crystal, symmetry, case, theory, remark, average electron effective mass [m_e]
CaO6Pd2Sr, "Amm2, No. 38", -0.8% uniaxial strain along [010], DFT (PBEsol), -, 1.10
CsSn2Br5, I4/mcm, +3% uniaxial strain along [110], r2SCAN meta-GGA, -, 0.43
Ag2AlGaSe6Zn2, "P1, No. 1", -1.5% uniaxial strain along [010], r2SCAN meta-GGA, -, 0.13
Al5As2BNP3, "Pm, No. 6", -, r2SCAN meta-GGA, -, 0.37
Cs2ReF2I4, I4/mmm, -, r2SCAN meta-GGA, -, 1.08
C14H12F4I2N2, "P2_1/c, No. 14", -, rVV10, doubtful, 2.42
As2AuCs5, "R-3m, No. 166", -, DFT (PBEsol), -, 0.45
CaNa2Se4Si, "I-42m, No. 121", -, MVS, -, 0.52
Cu2In2S3Te, C2, -, r2SCAN meta-GGA, -, 0.07
chalcopyrite CuGaTe2, -, "+1% uniaxial strain along [110], other dimensions held", DFT (PBEsol), doubtful: the gap is so narrow that the bands may be inverted, 0.03
Li4CdN2, C2/m, -, r2SCAN+D4, doubtful, 0.62
Cl6PtS2, "P-1, No. 2", at 2 GPa, HSE06+D3(BJ), -, 0.73
O3PbSn, "R-3, No. 148", at 10 GPa, vdW-DF2, doubtful: it relaxed to a cell whose proportions differ from the given one's by over 8%, 0.47
HgLi2Se4Si, "I-42m, No. 121", -, DFT (PBEsol), -, 0.16
C10H8N6, "P2_1/c, No. 14", +2.25% shear strain between [100] and [010], rVV10, -, 3.25
CrH6Na3, "C2/m, No. 12", -0.5% biaxial strain in the (001) plane, r2SCAN meta-GGA, -, 0.82
Ba2SnTe3, "C2/c, No. 15", +1.5% biaxial strain in the (001) plane, DFT (PBEsol), -, 0.54
C7H3ClN2O2, "P-1, No. 2", +2.25% biaxial strain in the (001) plane, r2SCAN+D3(BJ), -, 8.24
As4Be2GeSi, "Ama2, No. 40", -, AK13, doubtful, 0.23
F6In2Ti, "C2/m, No. 12", -, WC, -, 1.25
B2Ge2H12N2, "P2_1/c, No. 14", at 2 GPa, MS-PBEl, -, 0.61
CsKS, "Pnma, No. 62", on the lattice of RbKS, HSE06 hybrid DFT, -, 0.30
CaSn2Te3, "Immm, No. 71", -, GLLB-SC, -, 0.14
Mg4SnTe4Se, Cm, -, r2SCAN meta-GGA, -, 0.84